When moissanite-6H (silicon carbide) (uniaxial [0001] strain of +3%) is calculated with HSE06, the calculated smallest direct gap is 4.092 eV. As measured, unstrained SiC (3C, F-43m) has a smallest direct gap of 6.0 eV (298 K).
When MgZrAgTl (space group No. 216) is calculated with r2SCAN, the energy of formation is -0.06 eV/atom.
When GaAl2P2As (space group No. 44) (shear strain of +3% between the [001] and [100] directions) is calculated with PBEsol, the energy relative to the unstrained cell is 3.461 meV/atom and the shear stress is 1.748 GPa.
When Ca3Hf3Cd2C2 (space group No. 115) ((001) plane strained biaxially by -3%) is calculated with PBEsol (remark: doubtful: the average over energy may be far from the value at the Fermi level itself, and can even change the other way), the density of states within about 0.2 eV of the Fermi level is 0.747 states/eV per atom.